First-principles data

formula & case & method & remark & molecular layer thickness, taken as the vertical distance from the uncoated surface's top atom to the layer's top atom, H not counted [Å] \\
\hline
clean rutile TiO2(110) & ordered monolayer of the thiol C10H5F17S (R-SH → RS* + H*, R = 1H,1H,2H,2H-perfluorodecyl, H* on a surface anion), coverage 2.61 molecules nm⁻², 1 per surface cell & rev-vdW-DF2 & this kind of calculation missed its lab check; sensitive to the slab's thickness & 10.6 \\